r2SCAN+rVV10 predicts that Fe-substituted wurtzite AlN (4.17% cation-site substitution) (fully relaxed Al₄₆Fe₂N₄₈ supercell, one special quasi-random structure) has an average effective coordination number of Al of 4.0, an average bond length of Al of 1.889 angstrom, an average effective coordination number of Fe of 4.0, an average bond length of Fe of 1.958 angstrom, an average effective coordination number of N of 4.0 and an average bond length of N of 1.892 angstrom.
r2SCAN+rVV10 predicts that Y-substituted wurtzite Al₀.₆₇Sc₀.₃₃N (16.7% cation-site substitution) ((0001) film, equibiaxial strain -3%, one SQS realization, cell contents Al₂₄Sc₁₆Y₈N₄₈) has an average effective coordination number of Al of 4.0, an average bond length of Al of 1.903 angstrom, an average effective coordination number of Sc of 4.0, an average bond length of Sc of 2.077 angstrom, an average effective coordination number of Y of 4.0 and an average bond length of Y of 2.206 angstrom.
r2SCAN+rVV10 gives non-centrosymmetric orthorhombic HfO₂ (Pca2_1) with a cation-site Al fraction of 12.5%, a compensating O-site vacancy fraction of 3.12% and the dopants filling neighbouring cation sheets one at a time perpendicular to the a direction (no applied stress or strain, modeled with a Hf₂₈Al₄O₆₂ cell) an average effective coordination number of Al of 4.8, an average bond length of Al of 1.873 angstrom, an average effective coordination number of Hf of 6.4, an average bond length of Hf of 2.116 angstrom, an average effective coordination number of O of 3.2 and an average bond length of O of 2.082 angstrom.
r2SCAN+rVV10 predicts that La-substituted wurtzite Al₀.₆₇Sc₀.₃₃N (8.33% cation-site substitution) ((0001) film, equibiaxial strain -2%, one SQS realization, cell contents Al₂₈Sc₁₆La₄N₄₈) has an average effective coordination number of Al of 4.0, an average bond length of Al of 1.904 angstrom, an average effective coordination number of Sc of 4.0, an average bond length of Sc of 2.079 angstrom, an average effective coordination number of La of 4.0 and an average bond length of La of 2.322 angstrom.
r2SCAN+rVV10 predicts that Cr-doped zinc-blende AlN (8.33% of cations replaced) (fully relaxed Al₄₄Cr₄N₄₈ supercell, one special quasi-random structure) has an average effective coordination number of Al of 4.0, an average bond length of Al of 1.891 angstrom, an average effective coordination number of Cr of 3.9, an average bond length of Cr of 1.944 angstrom, an average effective coordination number of N of 4.0 and an average bond length of N of 1.895 angstrom.
r2SCAN+rVV10 predicts that polar Pca2₁ Hf₀.₅Zr₀.₅O₂ containing Al on 6.25% of cation sites together with compensating O-site vacancies on 1.56% of O sites ((111) film, equibiaxial strain 0%, one SQS realization, cell contents Hf₁₅Zr₁₅Al₂O₆₃) has an average effective coordination number of Al of 5.0, an average bond length of Al of 1.898 angstrom, an average effective coordination number of Hf of 6.6, an average bond length of Hf of 2.126 angstrom, an average effective coordination number of Zr of 6.5 and an average bond length of Zr of 2.134 angstrom.
r2SCAN+rVV10 gives Mg-Si co-doped wurtzite AlN with 8.33% Mg and 8.33% Si on the cation sites (fully relaxed Al₄₀Mg₄Si₄N₄₈ supercell, one special quasi-random structure) an average effective coordination number of Al of 3.9, an average bond length of Al of 1.885 angstrom, an average effective coordination number of Mg of 4.0, an average bond length of Mg of 2.024 angstrom, an average effective coordination number of Si of 3.9 and an average bond length of Si of 1.780 angstrom.
r2SCAN+rVV10 predicts that tetragonal (P42/nmc) HfO2 with Al on 3.12% of the cation sites, Gd on 3.12% of the cation sites and compensating vacancies on 1.56% of the O sites (stress-free, one quasi-random Hf30AlGdO63 cell) (remark: the tetragonal cell is distorted, and is tetragonal only on average) has an average effective coordination number of Al of 4.0, an average bond length of Al of 1.773 angstrom, an average effective coordination number of Hf of 6.6, an average bond length of Hf of 2.130 angstrom, an average effective coordination number of Gd of 7.5 and an average bond length of Gd of 2.340 angstrom.
r2SCAN+rVV10 gives wurtzite Al0.75Sc0.25N with Y on 16.7% of the cation sites ((0001) film at +2% biaxial strain, one quasi-random Al28Sc12Y8N48 cell) an average effective coordination number of Al of 3.9, an average bond length of Al of 1.929 angstrom, an average effective coordination number of Y of 4.2, an average bond length of Y of 2.242 angstrom, an average effective coordination number of Sc of 4.1 and an average bond length of Sc of 2.117 angstrom.
r2SCAN+rVV10 predicts that layered hexagonal (held flat) AlN with Cr on 33.3% of the cation sites (stress-free, one quasi-random Al32Cr16N48 cell) (remark: an electronic state is unsure) has an average effective coordination number of Al of 4.8, an average bond length of Al of 1.953 angstrom, an average effective coordination number of Cr of 4.9, an average bond length of Cr of 2.011 angstrom, an average effective coordination number of N of 4.8 and an average bond length of N of 1.971 angstrom.
r2SCAN+rVV10 predicts that Sc-doped zinc-blende AlN (16.7% of cations replaced) (fully relaxed Al₄₀Sc₈N₄₈ supercell, one special quasi-random structure) has an average effective coordination number of Al of 4.0, an average bond length of Al of 1.901 angstrom, an average effective coordination number of Sc of 4.0, an average bond length of Sc of 2.060 angstrom, an average effective coordination number of N of 3.9 and an average bond length of N of 1.918 angstrom.
r2SCAN+rVV10 gives (Ca, Zr)-codoped Al₀.₇₅Sc₀.₂₅N in the rocksalt structure (2.08% and 2.08% of cation sites, respectively) (fully relaxed Al₃₄Sc₁₂ZrCaN₄₈ supercell, one special quasi-random structure) an average effective coordination number of Al of 5.8, an average bond length of Al of 2.066 angstrom, an average effective coordination number of Sc of 5.9, an average bond length of Sc of 2.161 angstrom, an average effective coordination number of Ca of 5.9 and an average bond length of Ca of 2.231 angstrom.
r2SCAN+rVV10 predicts that layered hexagonal AlN alloyed with Zn and Si (8.33% and 8.33% of the cation sublattice, respectively), flat layers imposed (fully relaxed Al₄₀Zn₄Si₄N₄₈ supercell, one special quasi-random structure) has an average effective coordination number of Al of 4.6, an average bond length of Al of 1.940 angstrom, an average effective coordination number of Zn of 4.5, an average bond length of Zn of 2.042 angstrom, an average effective coordination number of Si of 4.6 and an average bond length of Si of 1.842 angstrom.
r2SCAN+rVV10 predicts that Ga-substituted wurtzite Al₀.₇₅Sc₀.₂₅N (16.7% cation-site substitution) ((0001) film, equibiaxial strain -2%, one SQS realization, cell contents Al₂₈Sc₁₂Ga₈N₄₈) has an average effective coordination number of Al of 4.0, an average bond length of Al of 1.885 angstrom, an average effective coordination number of Ga of 4.0, an average bond length of Ga of 1.942 angstrom, an average effective coordination number of Sc of 4.0 and an average bond length of Sc of 2.055 angstrom.
r2SCAN+rVV10 predicts that Al-doped, O-deficient anatase TiO₂ (4 Al_Ti + 2 V_O in 8 f.u.) (lowest in energy of the arrangements tried, cell shape and volume relaxed, space group P1) (remark: not checked against measurements; the anatase cell is probably only metastable; the anatase cell is partly reconstructed) has an effective CN of Al atoms of 4.7, a maximum atomic displacement of Al relative to its ideal position of 0.60 angstrom and a maximum atomic displacement of O relative to its ideal position of 1.20 angstrom.
r2SCAN+rVV10 gives antipolar orthorhombic Hf₀.₅Zr₀.₅O₂ (Pbca) with 12.5 cat.% Al, 6.25 cat.% Ge and charge-compensating oxygen vacancies (3.12% of O sites) (fully relaxed Hf₁₃Zr₁₃Al₄Ge₂O₆₂ supercell, one special quasi-random structure) an average effective coordination number of Al of 5.2, an average bond length of Al of 1.910 angstrom, an average effective coordination number of Hf of 6.5, an average bond length of Hf of 2.124 angstrom, an average effective coordination number of Zr of 6.5 and an average bond length of Zr of 2.132 angstrom.
r2SCAN+rVV10 gives rocksalt-structured Al₀.₇₅Sc₀.₂₅N with substitutional Ga at a cation fraction of 25% (fully relaxed Al₂₄Sc₁₂Ga₁₂N₄₈ supercell, one special quasi-random structure) an average effective coordination number of Al of 5.9, an average bond length of Al of 2.065 angstrom, an average effective coordination number of Sc of 5.9, an average bond length of Sc of 2.167 angstrom, an average effective coordination number of Ga of 5.9 and an average bond length of Ga of 2.106 angstrom.
r2SCAN+rVV10 gives tetragonal (P42/nmc) Hf0.5Zr0.5O2 with Al on 6.25% of the cation sites and Ta on 6.25% of the cation sites (stress-free, one quasi-random Hf14Zr14Al2Ta2O64 cell) (remark: the tetragonal cell is distorted, and is tetragonal only on average) an average effective coordination number of Al of 4.0, an average bond length of Al of 1.805 angstrom, an average effective coordination number of Hf of 6.4, an average bond length of Hf of 2.125 angstrom, an average effective coordination number of Zr of 6.1 and an average bond length of Zr of 2.122 angstrom.
r2SCAN+rVV10 gives layered hexagonal (held flat) Al0.67Sc0.33N with P on 8.33% of the anion sites (fully relaxed Al₃₂Sc₁₆P₄N₄₄ supercell, one special quasi-random structure) an average effective coordination number of Al of 4.0, an average bond length of Al of 1.968 angstrom, an average effective coordination number of Sc of 4.5, an average bond length of Sc of 2.143 angstrom, an average effective coordination number of N of 4.2 and an average bond length of N of 2.004 angstrom.
r2SCAN+rVV10 gives wurtzite AlN with Mg on 16.7% of the cation sites and Hf on 16.7% of the cation sites ((0001) film at +2% biaxial strain, one quasi-random Al32Mg8Hf8N48 cell) an average effective coordination number of Al of 3.9, an average bond length of Al of 1.916 angstrom, an average effective coordination number of Mg of 4.0, an average bond length of Mg of 2.081 angstrom, an average effective coordination number of Hf of 4.0 and an average bond length of Hf of 2.060 angstrom.
r2SCAN+rVV10 predicts that B-substituted wurtzite AlN (16.7% cation-site substitution) ((0001) film, equibiaxial strain +3%, one SQS realization, cell contents Al₄₀B₈N₄₈) has an average effective coordination number of Al of 4.0, an average bond length of Al of 1.902 angstrom, an average effective coordination number of B of 3.5, an average bond length of B of 1.609 angstrom, an average effective coordination number of N of 3.4 and an average bond length of N of 1.807 angstrom.
r2SCAN+rVV10 predicts that wurtzite Al0.75Sc0.25N with Mg on 2.08% of the cation sites and Hf on 2.08% of the cation sites (stress-free, one quasi-random Al34Sc12HfMgN48 cell) has an average effective coordination number of Al of 4.0, an average bond length of Al of 1.902 angstrom, an average effective coordination number of Sc of 4.0, an average bond length of Sc of 2.076 angstrom, an average effective coordination number of Mg of 4.0 and an average bond length of Mg of 2.052 angstrom.
r2SCAN+rVV10 gives rock salt Al0.83Sc0.17N with Lu on 12.5% of the cation sites (stress-free, one quasi-random Al34Sc8Lu6N48 cell) an average effective coordination number of Al of 5.7, an average bond length of Al of 2.065 angstrom, an average effective coordination number of Sc of 5.9, an average bond length of Sc of 2.172 angstrom, an average effective coordination number of Lu of 5.9 and an average bond length of Lu of 2.225 angstrom.
r2SCAN+rVV10 predicts that B-Lu co-doped wurtzite AlN with 8.33% B and 8.33% Lu on the cation sites (fully relaxed Al₄₀B₄Lu₄N₄₈ supercell, one special quasi-random structure) has an average effective coordination number of Al of 4.0, an average bond length of Al of 1.894 angstrom, an average effective coordination number of B of 3.6, an average bond length of B of 1.627 angstrom, an average effective coordination number of Lu of 4.0 and an average bond length of Lu of 2.119 angstrom.
r2SCAN+rVV10 gives wurtzite Al₀.₆₇Sc₀.₃₃N alloyed with Be at 4.17% of the metal sites and O at 4.17% of the non-metal sites (fully relaxed Al₃₀Sc₁₆Be₂N₄₆O₂ supercell, one special quasi-random structure) an average effective coordination number of Al of 4.0, an average bond length of Al of 1.902 angstrom, an average effective coordination number of Sc of 4.0, an average bond length of Sc of 2.072 angstrom, an average effective coordination number of Be of 2.9 and an average bond length of Be of 1.720 angstrom.
r2SCAN+rVV10 predicts that Fe-substituted wurtzite AlN (16.7% cation-site substitution) (fully relaxed Al₄₀Fe₈N₄₈ supercell, one special quasi-random structure) (remark: an electronic state is unsure) has an average effective coordination number of Al of 4.0, an average bond length of Al of 1.891 angstrom, an average effective coordination number of Fe of 4.0, an average bond length of Fe of 1.964 angstrom, an average effective coordination number of N of 4.0 and an average bond length of N of 1.901 angstrom.
r2SCAN+rVV10 predicts that vacancy-compensated Al-doped HfO₂ in the antipolar Pbca structure, 6.25% Al on cation sites, 1.56% V_O on O sites (in-plane cell vectors of the polar phase's (111) plane scaled by -3% biaxial strain, own orientation of lowest energy, one special quasi-random Hf₃₀Al₂O₆₃ cell) has an average effective coordination number of Al of 5.5, an average bond length of Al of 1.932 angstrom, an average effective coordination number of Hf of 6.7, an average bond length of Hf of 2.105 angstrom, an average effective coordination number of O of 3.4 and an average bond length of O of 2.092 angstrom.
r2SCAN+rVV10 gives Sc-doped zinc-blende AlN (8.33% of cations replaced) (fully relaxed Al₄₄Sc₄N₄₈ supercell, one special quasi-random structure) an average effective coordination number of Al of 4.0, an average bond length of Al of 1.896 angstrom, an average effective coordination number of Sc of 4.0, an average bond length of Sc of 2.052 angstrom, an average effective coordination number of N of 3.9 and an average bond length of N of 1.904 angstrom.
r2SCAN+rVV10 predicts that polar o-phase Hf₀.₅Zr₀.₅O₂ (Pca2_1) doped with Al on 6.25% of cation sites, with 1.56% of the O sites vacant for charge compensation and a further 3.12% vacant uncompensated (fully relaxed Hf₁₅Zr₁₅Al₂O₆₁ supercell, one special quasi-random structure) has an average effective coordination number of Al of 5.0, an average bond length of Al of 1.905 angstrom, an average effective coordination number of Hf of 6.4, an average bond length of Hf of 2.125 angstrom, an average effective coordination number of Zr of 6.4 and an average bond length of Zr of 2.137 angstrom.
r2SCAN+rVV10 gives Y-doped zinc-blende Al₀.₇₅Sc₀.₂₅N (16.7% of cations replaced) (fully relaxed Al₂₈Sc₁₂Y₈N₄₈ supercell, one special quasi-random structure) an average effective coordination number of Al of 4.0, an average bond length of Al of 1.924 angstrom, an average effective coordination number of Sc of 4.0, an average bond length of Sc of 2.079 angstrom, an average effective coordination number of Y of 4.0 and an average bond length of Y of 2.218 angstrom.
r2SCAN+rVV10 gives cubic zincblende Al₀.₈₃Sc₀.₁₇N having O on 6.25% of its anion sites and compensating vacancies on 2.08% of its cation sites (fully relaxed Al₃₉Sc₈N₄₅O₃ supercell, one special quasi-random structure) an average effective coordination number of Al of 4.0, an average bond length of Al of 1.896 angstrom, an average effective coordination number of Sc of 4.0, an average bond length of Sc of 2.048 angstrom, an average effective coordination number of N of 3.9 and an average bond length of N of 1.916 angstrom.
r2SCAN+rVV10 gives rock salt Al0.67Sc0.33N with Y on 2.08% of the cation sites (stress-free, one quasi-random Al31Sc16YN48 cell) an average effective coordination number of Al of 5.8, an average bond length of Al of 2.072 angstrom, an average effective coordination number of Sc of 5.9, an average bond length of Sc of 2.167 angstrom, an average effective coordination number of Y of 5.9 and an average bond length of Y of 2.233 angstrom.